We ran GAM on CrSn4 (Im-3m) (remark: without LO-TO splitting) and found that its highest Γ-point phonon frequency is 215 cm⁻¹.
When ScTiMn4 (F-43m) is calculated with WC, the net magnetization is 0.3 μ_B/atom.
When NaZnAs (P-6m2) is calculated with vdW-DF3-opt2, the E_form is -0.4 eV/atom.
We ran GGA-PBEsol on LiAuPbTe2 (P2/c) and found that its calculated E_gap is 0.6 eV.
We ran BEEF-vdW on tetragonal SrCa3S4 (P4/mmm) (-1.5% uniaxial strain along [110]) and found that its lowest zone-centre optic mode frequency (negative when imaginary) is 72.80 cm⁻¹.
When monoclinic Hg2Pb2AsP2Sb (C2) is calculated with PET-MAD-S 1.6 (machine-learned potential), the shear modulus (VRH average) is 15.65 GPa, the Young's modulus (Voigt–Reuss–Hill average) is 42.30 GPa, the Poisson's ratio (Voigt–Reuss–Hill average) is 0.352, the longitudinal wave speed c_L in a polycrystal is 3.026 km s⁻¹, the transverse acoustic velocity v_T in polycrystalline form is 1.447 km s⁻¹ and the Debye temperature (elastic) is 156.2 K.
When tetragonal VAs (I41md) is calculated with PET-OMAD-S (machine-learned potential), the volume is 15 Å^3/atom.
When eta-Ti3N2 (R-3m) is calculated with HSE, the lowest zone-centre optic mode frequency (negative when imaginary) is 164.7 cm⁻¹.